Calculated properties

r2SCAN+rVV10//rev-vdW-DF2 gives the reaction Ru(dmbd)* → Ru* + dmbd* on Ru(10-15) (dmbd: 2,3-dimethylbutadiene) (remark: this method puts whole depositions too far uphill) a ΔE<sub>rxn</sub> (species adsorbed separately) of -0.15 eV.
HSE06-D3(BJ)//r2SCAN+rVV10 gives the reaction Ru(tmm)(CO)3 → Ru(tmm)(CO)2* + CO (Ru(tmm)(CO)3 = tricarbonyl(trimethylenemethane)ruthenium) at a full inhibitor layer of 2,2,6,6-tetramethyl-3,5-heptanedione (enol) (bound by Hthd + OH* → C11H19O2* + H2O; 1.4 per nm²), less one molecule per cell, on non-crystalline SiO<sub>2</sub> with 4.1 surface OH groups per square nanometer (supercell area of 1.45 nm²) (remark: not checked against measurements; one patch of a glass that a learned potential made; the slab has a lower form) an energy change of reaction from isolated reactants to adsorbed products of 0.46 eV and a reaction energy to the fully separated products, referenced to the separated reactants of 0.76 eV.
rev-vdW-DF2//r2SCAN+rVV10 predicts that the reaction SiMe3* → SiMe2* + Me* (further dissociation; following SiMe3(NMe2) → SiMe3* + NMe2*; the grafted Si is bonded to three Mo of the surface) on adsorbate-free Mo(110) (surface supercell of 1.12 nm²) (remark: not checked against measurements) has an energy of the products relative to the reactants of 0.08 eV and a reaction energy for forming the product at the most favorable site found of -0.27 eV.